Calculated properties

Compound & Symmetry & System & Theory & Remark & Result \\
\hline
Pt$_5$Pd$_4$ & I4/mmm & - & DFT (r2SCAN) & - & bulk modulus K 234 GPa \\
ZnSn$_4$MgO$_6$ & - & ultrathin sheet & DFT-PBEsol & - & computed largest eigenvalue gap in the neighborhood of the Fermi level 2.429 eV; computed energy of the lowest unoccupied state relative to the highest occupied state 2.429 eV \\
In2Te5 & C2/m & neutral In vacancy, 35-atom cell & r²SCAN+D3(BJ) & - & mean radial shift ⟨Δr⟩ of the defect's first neighbours (negative if inward) -0.062 angstrom; maximum change in position of a host atom 0.273 angstrom \\
In$_3$MgCa$_4$ & R$\bar{3}$m & Sn-on-In substitution (14-fold site), substituted fraction x = 1/12 & DFT (r2SCAN) & - & a-axis length 5.443 angstrom; c lattice constant 26.79 angstrom; average distance from the dopant site to its 14 nearest neighbors 3.581 angstrom; relative change in mean atomic volume -0.347 % \\
Sn$_5$Ge$_7$ & Cm & Tl-on-Sn substitution (site 2 of 5), substituted fraction x = 1/10 & DFT (r2SCAN) & - & a-axis length 22.20 angstrom; b lattice parameter 4.250 angstrom; c lattice constant 7.076 angstrom; average distance from the dopant site to its 4 nearest neighbors 2.720 angstrom; relative change in mean atomic volume 0.250 % \\
Ga$_2$ZnRuSc$_4$(10$\bar{1}$0) & R$\bar{3}$m & 4.0 Å thick & PBEsol+DMFT & - & long-time d-shell moment in the paramagnet (maximum over sites) 0.085 μB; largest instantaneous d-electron local moment 1.487 μB; mass enhancement m*/m 1.015 \\
TaHfN$_2$ & P$\bar{3}$m1 & - & DFT-PBEsol & - & formation energy per atom -1.3 eV/atom \\
Ag$_8$SF$_6$ & R$\bar{3}$ & - & DFT (r2SCAN) & - & a-axis length 9.144 angstrom; c lattice constant 9.893 angstrom \\
Sn$_2$Si$_3$C$_4$Ge & Imm2 & - & SevenNet-0 (machine-learned potential) & doubtful: the cell is unstable against strain in DFT & bulk modulus K 135 GPa \\
Pd2Sn4Sb & R-3m & (10-11) surface, 7.7 Å film & DFT (r2SCAN) & - & nearest-neighbor distance averaged over all atoms 2.768 angstrom; slab thickness between the outermost nuclei 6.753 angstrom; smallest interatomic separation 2.692 angstrom \\
MnSbTe & P3m1 & ultrathin sheet, number of layers: 2 & r²SCAN+rVV10 & - & electronic DOS in a window of about ±0.2 eV centered on the Fermi energy 0.424 states/eV per atom; spin polarization near the Fermi level -0.17 %; largest local magnetic moment (spin contribution) 3.427 μB \\
Mo$_2$Na$_8$N$_4$SO$_3$ & P1 & - & DFT-PBEsol & doubtful: the cell and its end members may not have kept one structure & formation energy referenced to the P$\bar{1}$ phases of Na$_4$MoN$_2$O$_2$ and Na$_4$MoN$_2$S$_2$ 13.97 meV per atom \\
HfSn2S6 & C2/m & - & PET-MAD-S 1.6+D3(BJ) (machine-learned potential) & - & atomic volume 23 Å3/atom \\
Cd$_2$MgSe$_2$Te & P3m1 & neutral native Te interstitial, 24-atom supercell & r²SCAN0 & - & computed largest eigenvalue gap in the neighborhood of the Fermi level 2.615 eV; computed energy of the lowest unoccupied state relative to the highest occupied state 2.615 eV \\
Tl4PbTe3 & I4/mcm & Sb substituting for Te (10-fold site), 16.7% Sb & hybrid DFT (HSE06) & doubtful & total magnetization of the cell 0.500 μB; largest local magnetic moment (spin contribution) 0.206 μB \\
Al$_5$P$_2$As$_3$ & C2 & - & HISS+SOC & - & computed direct band gap 2.853 eV \\
RhPdGa & I4mm & - & DFT (r2SCAN) & - & a-axis length 2.911 angstrom; c lattice constant 10.00 angstrom \\
beta-AlPt & - & - & DFT-PBEsol & - & electronic DOS in a window of about ±0.4 eV centered on the Fermi energy 0.336 states/eV per atom \\
Ga$_2$SbS$_4$(100) & I4/m & 10.8 Å thick & DFT (r2SCAN) & - & surface energy γ 0.2 J/m2 \\
Pd$_7$La & Fm$\bar{3}$m & neutral Pd antisite on the La site, 32-atom supercell & optB88-vdW & doubtful & electronic DOS in a window of about ±0.4 eV centered on the Fermi energy 1.296 states/eV per atom \\
CaAg4P2 & P42/mnm & (001) surface, 4.1 Å film & DFT (r2SCAN) & - & surface energy γ 0.8 J/m2 \\
nickel tantalate (NiTa$_2$O$_6$) & P4$_2$/mnm & (001) surface, 9.0 Å thick & DFT (r2SCAN) & - & surface energy γ 2.4 J/m2 \\
CrIr3 & Pm-3m & Nb substituting for Cr, 1 in 8 & BEEF-vdW & doubtful & total magnetization of the cell 8.906 μB \\
Cu$_2$CaO$_4$ & Pmna & P-on-O substitution (site 1 of 2), substituted fraction x = 1/16 & hybrid DFT (HSE06) & - & average distance from the dopant site to its 2 nearest neighbors 1.508 angstrom; relative change in mean atomic volume 2.741 % \\